DFT results

r2SCAN meta-GGA predicts that RhTi2Se4 [C2/m] has a nearest neighbours (Rh–Se) of 2.55 Å and a nearest neighbours (Ti–Se) of 2.55 Å.
r2SCAN meta-GGA predicts that CoMn2 [C2/m] has a formation energy of -0.11 eV/atom.
r2SCAN meta-GGA predicts that AuSnZn2 [Cm] has an interband ε2 (3 eV) of 12 and an interband ε2 (5 eV) of 3.4.
r2SCAN meta-GGA predicts that Y2AuZn16 [R3m] has a states at Fermi level with spin-orbit coupling of 0.26 per eV per atom.
r2SCAN meta-GGA predicts that Fe2Ir5V [Fmm2] has a states at the Fermi level of 0.71 per eV per atom.
r2SCAN meta-GGA predicts that Pd3SbSn2 [Cmcm] has an interband ε2 (3 eV) of 8.4 and an interband ε2 (5 eV) of 6.5.
r2SCAN meta-GGA gives Ag5Ba2LuS6 [C2/m] a quadrupole coupling size (Lu) of 579 MHz and a highest NQR line (Lu) of 123 MHz.
r2SCAN meta-GGA gives Al12PdSc4 [Im-3m] an interband ε2 (0.5 eV) of 84, an interband ε2 (0.75 eV) of 60, an interband ε2 (1 eV) of 42, an interband ε2 (1.25 eV) of 32, an interband ε2 (1.5 eV) of 30 and an interband ε2 (2 eV) of 29.
r2SCAN+U+rVV10 shifted to the HSE06 gap gives Br2Ca3Cl6Mn [C2/m] a refractive index at long wavelengths of 1.73, an electronic permittivity of 3.00, a refractive index at 589 nm of 1.76, a birefringence at long wavelengths of 0.031, a birefringence at 589 nm of 0.033 and a Abbe number of 41.
r2SCAN meta-GGA gives Nd6O12Tc [R-3] an electron mass (in the ab plane) of 9.0 m_e and an electron mass (along c) of 5.7 m_e.
r2SCAN meta-GGA predicts that Ba3Ga4Ge2 [C2/m] has an electrons per atom (filled shells, Ba 5p) of 6.0, a band centre from the Fermi level (filled shells, Ba 5p) of -13.81 eV, an electrons per atom (filled shells, Ga 4s) of 1.2, a band centre from the Fermi level (filled shells, Ga 4s) of -6.70 eV, an electrons per atom (filled shells, Ga 4p) of 2.6 and a band centre from the Fermi level (filled shells, Ga 4p) of -2.63 eV.
r2SCAN meta-GGA gives AuGa3Ge2Mg3 [P-62m] a quadrupole coupling size (Ga) of 11.2 MHz, a highest NQR line (Ga) of 5.84 MHz, a field gradient Vzz (Ge) of -6.03 ×10²¹ V/m², a field gradient's asymmetry (Ge) of 0.00, a quadrupole coupling size (Ge) of 28.6 MHz and a highest NQR line (Ge) of 4.76 MHz.
r2SCAN+U predicts that Ag4NiO6Te [P-1] has a magnetisation of 0.14 T.
r2SCAN meta-GGA gives Co3FeLa2 [Cm] a nearest neighbours (Fe–Co) of 2.47 Å and a nearest neighbours (La–Co) of 2.85 Å.
r2SCAN meta-GGA predicts that Ca2Ni3 [Immm] has a resistivity times mean free path along worst axis of 31.2 ×10⁻¹⁶ Ω m².
r2SCAN+rVV10 shifted to the HSE06 gap predicts that I2PbSbY [P3m1] has a refractive index at 589 nm (across c) of 3.51 and a refractive index at 589 nm (along c) of 3.31.